Computed values

Within LAK on r2SCAN geometries, an O atom (bonded to 2 In and 1 Ga at 1.86 to 2.27 Å) in amorphous indium gallium zinc oxide with an atomic ratio of In:Ga:Zn = 1:3:2 (defect-free quenched configuration #5) (remark: such values missed their lab check; a learned potential made the glass) is found to have a quadrupole coupling C_Q of ¹⁷O of 4.10 MHz.